DFT results

CuInBr4 (C2/m), ε_biax = +2.4% in the (100) plane
functional: r2SCAN+D3(BJ)
volume per atom: 27.6 Å³/atom

RbPH (P1)
functional: SevenNet-0 (machine-learned potential)
remark: doubtful: it relaxed to a cell whose proportions differ from the given one's by over 8%
volume per atom: 30.1 Å³/atom